Calculated properties

H_i near the o-HfO₂(100)/a-SiO₂ interface, 1.9 Å into the amorphous SiO2 from interface 1, bonded to 1 O at charge +1, bonded to 1 Si at charge -1 / HSE06 hybrid DFT (remark: one site in one model; a metastable level; the H stays a proton, with its electrons on the stack's own atoms; this method missed its lab check; includes rebonding) / Franck–Condon level for the 0 → +1 charge change, measured up from the VBM of orthorhombic HfO₂ 3.08 eV / reorganisation energy released in charge state +1 after vertical charge transition from 0 2.63 eV / configuration-coordinate difference ΔQ between the +1 and 0 charge states 9.4 amu^½ Å